r2SCAN+rVV10 gives tetragonal Al$_3$CdLiSb$_4$ [P-42m] a ρ of 4.61 g cm⁻³, an energy above the lowest-energy combination of other phases of 56 meV atom⁻¹ and an E$_{coh}$ of 3.07 eV atom⁻¹.
GGA-PBEsol predicts that hexagonal C$_3$NbZr$_2$ [P6$_3$/mmc] has a ρ of 7.14 g cm⁻³, an energy above the lowest-energy combination of other phases of 36 meV atom⁻¹ and a total density of states (TDOS) at E$_F$ of 0.48 per eV per atom.